Relaxed structures from a DFT study of Hf(MeCp)2Me(OMe) adsorbed on Si(100)-(2×1), with one Cl on each dimer atom

They can include metastable forms and reference structures, such as a clean host or a free molecule. Learned potentials proposed many of the starting structures, and made any amorphous part.

A slab (C14Cl16H52HfOSi112), relaxed in r2SCAN+rVV10 with the first 64 atoms held:
196
Lattice="15.3747 0 0 0 15.3747 0 0 0 35" pbc="T T F"
H 1.139 0 5.004
H 2.705 0 5.004
H 4.983 0 5.004
H 6.548 0 5.004
H 8.826 0 5.004
H 10.392 0 5.004
H 12.67 0 5.004
H 14.236 0 5.004
H 1.137 3.844 5
H 2.707 3.844 5
H 4.981 3.844 5
H 6.55 3.844 5
H 8.824 3.844 5
H 10.394 3.844 5
H 12.668 3.844 5
H 14.238 3.844 5
H 1.139 7.687 5.004
H 2.705 7.687 5.004
H 4.983 7.687 5.004
H 6.548 7.687 5.004
H 8.826 7.687 5.004
H 10.392 7.687 5.004
H 12.67 7.687 5.004
H 14.236 7.687 5.004
H 1.137 11.531 5
H 2.707 11.531 5
H 4.981 11.531 5
H 6.55 11.531 5
H 8.824 11.531 5
H 10.394 11.531 5
H 12.668 11.531 5
H 14.238 11.531 5
Si 0 0 5.927
Si 3.844 0 5.927
Si 7.687 0 5.927
Si 11.531 0 5.927
Si 0 3.844 5.927
Si 3.844 3.844 5.927
Si 7.687 3.844 5.927
Si 11.531 3.844 5.927
Si 0 7.687 5.927
Si 3.844 7.687 5.927
Si 7.687 7.687 5.927
Si 11.531 7.687 5.927
Si 0 11.531 5.927
Si 3.844 11.531 5.927
Si 7.687 11.531 5.927
Si 11.531 11.531 5.927
Si 0 1.922 7.286
Si 3.844 1.922 7.286
Si 7.687 1.922 7.286
Si 11.531 1.922 7.286
Si 0 5.766 7.286
Si 3.844 5.766 7.286
Si 7.687 5.766 7.286
Si 11.531 5.766 7.286
Si 0 9.609 7.286
Si 3.844 9.609 7.286
Si 7.687 9.609 7.286
Si 11.531 9.609 7.286
Si 0 13.453 7.286
Si 3.844 13.453 7.286
Si 7.687 13.453 7.286
Si 11.531 13.453 7.286
Si 1.921 1.953 8.643
Si 5.766 1.953 8.643
Si 9.61 1.953 8.642
Si 13.453 1.952 8.645
Si 1.922 5.735 8.643
Si 5.766 5.736 8.643
Si 9.609 5.735 8.643
Si 13.453 5.735 8.643
Si 1.921 9.64 8.642
Si 5.766 9.64 8.643
Si 9.61 9.639 8.643
Si 13.453 9.64 8.645
Si 1.922 13.422 8.643
Si 5.765 13.422 8.643
Si 9.609 13.421 8.643
Si 13.453 13.421 8.644
Si 1.92 0.001 9.922
Si 5.766 0 9.922
Si 9.612 0 9.921
Si 1.92 7.688 9.922
Si 5.765 7.688 9.923
Si 9.609 7.687 9.924
Si 13.451 7.687 9.925
Si 13.453 15.373 9.925
Si 1.921 3.844 10.078
Si 5.765 3.844 10.077
Si 9.609 3.844 10.078
Si 13.452 3.844 10.078
Si 1.92 11.53 10.078
Si 5.765 11.531 10.078
Si 9.61 11.529 10.078
Si 13.452 11.531 10.081
Si 0 -0.002 11.248
Si 3.843 0.002 11.243
Si 7.69 0 11.241
Si -0.001 7.687 11.247
Si 3.842 7.689 11.243
Si 7.687 7.688 11.246
Si 11.529 7.686 11.248
Si 11.531 15.372 11.248
Si -0.001 3.845 11.475
Si 3.843 3.844 11.473
Si 7.687 3.844 11.473
Si 11.53 3.844 11.476
Si 0 11.532 11.478
Si 3.842 11.529 11.474
Si 7.688 11.527 11.473
Si 11.53 11.53 11.478
Si 3.844 1.831 12.726
Si 7.687 1.829 12.722
Si 11.532 1.829 12.726
Si 15.372 1.83 12.726
Si -0.001 5.858 12.729
Si 3.84 5.859 12.721
Si 7.686 5.858 12.725
Si 11.528 5.857 12.731
Si -0.001 9.516 12.728
Si 3.843 9.516 12.728
Si 7.687 9.514 12.729
Si 11.529 9.514 12.729
Si 0.001 13.546 12.733
Si 3.838 13.545 12.721
Si 7.692 13.544 12.718
Si 11.53 13.544 12.732
Si 1.921 1.216 13.937
Si 5.767 1.201 13.932
Si 9.609 1.208 13.934
Si 13.452 1.21 13.943
Si 1.922 6.478 13.94
Si 5.761 6.474 13.934
Si 9.605 6.475 13.945
Si 13.452 6.477 13.943
Si 1.921 8.897 13.941
Si 5.764 8.894 13.942
Si 9.608 8.895 13.945
Si 13.452 8.897 13.942
Si 1.924 14.172 13.944
Si 5.766 14.158 13.92
Si 9.606 14.165 13.945
Si 13.452 14.165 13.944
Cl 1.923 1.929 15.869
Cl 5.784 1.87 15.881
Cl 9.608 1.907 15.873
Cl 13.451 1.914 15.877
Cl 1.935 5.772 15.874
Cl 5.753 5.751 15.862
Cl 9.591 5.764 15.879
Cl 13.453 5.774 15.877
Cl 1.922 9.604 15.874
Cl 5.765 9.589 15.88
Cl 9.607 9.604 15.877
Cl 13.452 9.601 15.876
Cl 5.778 13.442 15.851
Cl 1.937 13.487 15.887
Cl 9.589 13.488 15.887
Cl 13.451 13.464 15.88
H 7.653 3.588 17.448
H 7.527 0.2 17.64
H 4.248 3.503 17.558
H 3.701 0.797 18.003
H 2.744 4.035 18.304
H 6.853 4.817 18.445
C 3.77 3.716 18.514
C 7.417 3.877 18.481
H 5.551 14.039 18.612
C 7.398 15.282 18.672
H 9.394 1.841 18.819
C 3.731 1.16 19.021
H 8.362 4.073 19.003
H 4.29 4.558 18.973
O 6.693 2.887 19.127
C 6.354 14.476 19.184
C 3.771 2.526 19.413
H 10.351 0.524 19.491
C 8.234 0.298 19.747
C 9.462 1.142 19.652
Hf 5.966 1.4 20.107
C 3.66 0.363 20.195
H 3.603 14.661 20.224
H 9.621 1.717 20.566
C 6.538 14.365 20.581
C 3.804 2.553 20.82
C 7.693 15.105 20.924
C 3.731 1.219 21.305
H 5.903 13.826 21.268
H 3.88 3.443 21.426
H 8.092 15.228 21.918
C 6.597 2.171 22.131
H 7.683 2.316 22.159
H 3.742 0.923 22.343
H 6.136 3.143 22.332
H 6.342 1.514 22.969

A slab (C14Cl16H52HfOSi112), relaxed in r2SCAN+rVV10 with the first 64 atoms held:
196
Lattice="15.3747 0 0 0 15.3747 0 0 0 35" pbc="T T F"
H 1.139 0 5.004
H 2.705 0 5.004
H 4.983 0 5.004
H 6.548 0 5.004
H 8.826 0 5.004
H 10.392 0 5.004
H 12.67 0 5.004
H 14.236 0 5.004
H 1.137 3.844 5
H 2.707 3.844 5
H 4.981 3.844 5
H 6.55 3.844 5
H 8.824 3.844 5
H 10.394 3.844 5
H 12.668 3.844 5
H 14.238 3.844 5
H 1.139 7.687 5.004
H 2.705 7.687 5.004
H 4.983 7.687 5.004
H 6.548 7.687 5.004
H 8.826 7.687 5.004
H 10.392 7.687 5.004
H 12.67 7.687 5.004
H 14.236 7.687 5.004
H 1.137 11.531 5
H 2.707 11.531 5
H 4.981 11.531 5
H 6.55 11.531 5
H 8.824 11.531 5
H 10.394 11.531 5
H 12.668 11.531 5
H 14.238 11.531 5
Si 0 0 5.927
Si 3.844 0 5.927
Si 7.687 0 5.927
Si 11.531 0 5.927
Si 0 3.844 5.927
Si 3.844 3.844 5.927
Si 7.687 3.844 5.927
Si 11.531 3.844 5.927
Si 0 7.687 5.927
Si 3.844 7.687 5.927
Si 7.687 7.687 5.927
Si 11.531 7.687 5.927
Si 0 11.531 5.927
Si 3.844 11.531 5.927
Si 7.687 11.531 5.927
Si 11.531 11.531 5.927
Si 0 1.922 7.286
Si 3.844 1.922 7.286
Si 7.687 1.922 7.286
Si 11.531 1.922 7.286
Si 0 5.766 7.286
Si 3.844 5.766 7.286
Si 7.687 5.766 7.286
Si 11.531 5.766 7.286
Si 0 9.609 7.286
Si 3.844 9.609 7.286
Si 7.687 9.609 7.286
Si 11.531 9.609 7.286
Si 0 13.453 7.286
Si 3.844 13.453 7.286
Si 7.687 13.453 7.286
Si 11.531 13.453 7.286
Si 1.922 1.954 8.643
Si 5.766 1.954 8.644
Si 9.609 1.953 8.643
Si 13.453 1.953 8.643
Si 1.923 5.734 8.643
Si 5.765 5.736 8.645
Si 9.609 5.734 8.643
Si 13.453 5.734 8.643
Si 1.922 9.639 8.642
Si 5.766 9.639 8.644
Si 9.609 9.639 8.643
Si 13.453 9.639 8.643
Si 1.923 13.422 8.643
Si 5.765 13.423 8.645
Si 9.608 13.422 8.643
Si 13.453 13.422 8.642
Si 1.924 0.001 9.921
Si 5.767 0.001 9.925
Si 9.607 -0.001 9.923
Si 13.452 0 9.922
Si 1.924 7.686 9.922
Si 5.765 7.688 9.927
Si 9.607 7.686 9.922
Si 13.453 7.686 9.923
Si 1.922 3.843 10.079
Si 5.765 3.844 10.081
Si 9.608 3.844 10.079
Si 13.453 3.843 10.079
Si 1.924 11.531 10.076
Si 5.766 11.53 10.079
Si 9.607 11.531 10.077
Si 13.452 11.53 10.075
Si 0.001 0.001 11.242
Si 3.844 0.003 11.246
Si 7.688 0 11.249
Si 0.002 7.684 11.242
Si 3.843 7.689 11.249
Si 7.688 7.688 11.248
Si 11.529 7.685 11.243
Si 11.53 15.373 11.243
Si 0.001 3.843 11.477
Si 3.843 3.844 11.479
Si 7.687 3.845 11.478
Si 11.531 3.844 11.475
Si 0.001 11.528 11.469
Si 3.844 11.528 11.475
Si 7.688 11.531 11.478
Si 11.53 11.531 11.472
Si 0.001 1.826 12.728
Si 3.842 1.828 12.733
Si 7.687 1.83 12.729
Si 11.53 1.827 12.722
Si 0.002 5.858 12.727
Si 3.842 5.86 12.73
Si 7.688 5.86 12.73
Si 11.53 5.858 12.728
Si 0.004 9.514 12.719
Si 3.841 9.517 12.733
Si 7.687 9.517 12.73
Si 11.528 9.516 12.719
Si 0.001 13.543 12.716
Si 3.847 13.545 12.721
Si 7.689 13.545 12.731
Si 11.529 13.544 12.725
Si 1.92 1.201 13.945
Si 5.766 1.209 13.944
Si 9.611 1.211 13.941
Si 13.451 1.207 13.935
Si 1.921 6.479 13.945
Si 5.765 6.478 13.943
Si 9.61 6.48 13.944
Si 13.453 6.479 13.937
Si 1.918 8.899 13.949
Si 5.765 8.898 13.944
Si 9.612 8.9 13.942
Si 13.453 8.897 13.921
Si 1.923 14.157 13.929
Si 5.765 14.164 13.943
Si 9.611 14.167 13.945
Si 13.455 14.161 13.93
Cl 1.91 1.885 15.888
Cl 5.766 1.91 15.879
Cl 9.618 1.915 15.875
Cl 13.439 1.923 15.865
Cl 1.919 5.768 15.876
Cl 5.766 5.774 15.877
Cl 9.611 5.778 15.879
Cl 13.453 5.791 15.877
Cl 1.894 9.603 15.883
Cl 5.765 9.601 15.879
Cl 9.623 9.613 15.875
Cl 13.467 9.611 15.851
Cl 1.932 13.425 15.855
Cl 13.471 13.431 15.86
Cl 5.762 13.46 15.877
Cl 9.622 13.478 15.886
H 15.225 11.79 17.497
H 0.021 15.123 17.496
H 12.151 15.087 17.693
H 11.51 12.358 18.05
H 10.603 0.175 18.394
C 15.204 0.048 18.533
H 14.596 0.96 18.512
H 13.296 10.22 18.521
C 15.156 11.45 18.521
C 11.63 15.259 18.635
H 1.769 13.446 18.754
H 0.792 0.294 18.998
H 2.761 12.018 19.048
H 12.107 0.727 19.136
C 14.141 10.623 19.058
C 11.57 12.693 19.077
O 14.564 14.412 19.235
C 1.924 12.608 19.434
C 11.638 14.047 19.503
C 0.693 11.772 19.558
Hf 13.833 12.873 20.122
H 11.444 10.789 20.236
C 11.516 11.865 20.232
C 14.41 10.439 20.431
H 2.223 13.012 20.402
C 0.22 11.149 20.735
C 11.705 14.036 20.908
H 13.814 9.87 21.129
C 11.625 12.691 21.362
H 11.811 14.909 21.535
H 0.686 11.216 21.706
C 14.513 13.464 22.19
H 0.221 13.63 22.196
H 11.655 12.369 22.391
H 14.041 14.401 22.501
H 14.3 12.723 22.967
